First-principles data

formula, symmetry, system, functional, remark, result
spinel MgGa₂O₄, "Fd3̄m, No. 227", (001)-plane biaxial strain: +1%, DFT (PBE), -, E(ε) − E(0) 1.174 meV/atom; avg. in-plane stress (+ = tension) 1.857 GPa
Ni1 Pt1 Si2, "Pmc2₁, No. 26", under 15 GPa pressure, DFT (PBEsol), -, mean atomic volume 12 Å³/atom
AgF, Fm-3m, on the lattice of NaF, DFT-LDA, doubtful, D(E) averaged from about 0.2 eV below to about 0.2 eV above E_F 0.277 states/eV per atom
ordered In₀.₅GaAl₀.₅O₃, "R3, No. 146", "(0001) in-plane biaxial strain of +1%, no out-of-plane cell relaxation", DFT (PBE), -, calculated VBM–CBM gap 2.2 eV